DFT results

DFT (LDA) predicts that Be2AsI (P3m1) (remark: without LO-TO splitting) has a highest Γ-point phonon frequency of 618 cm-1.